Computed values

With DFT-LDA, we obtain for divanadium hydride [I41/amd, no. 141] an energy of formation of -0.2 eV per atom.
With r2SCAN+SOC, we obtain for Rh4Pt3Ir [R-3m, no. 166] an energy of formation of 0.0 eV per atom.
Calculations on GaInLi2Se2Te2 [C2, no. 5] with PET-OMat-S (machine-learned potential) yield an energy of formation of -0.8 eV per atom.
With DFT (PBEsol), we obtain for Pb4SSe2Te [P4mm] an energy of formation of -0.5 eV per atom.
Calculations on PbSiS2Se2 [C2, no. 5] with DFT (PBEsol) yield an energy of formation of -0.3 eV per atom.
Calculations on AuNi4Ti [F-43m, no. 216] with RPA@r2SCAN yield an energy of formation of -0.3 eV per atom.
With r2SCAN meta-GGA, we obtain for ordered Sn0.875Ge0.125 [Cm, no. 8] an energy of formation of 0.0 eV per atom.
Calculations on PtPdSi2 [Pmn21, no. 31] with LAK (remark: doubtful: it includes the strain energy of another functional's geometry) yield an energy of formation of -0.5 eV per atom.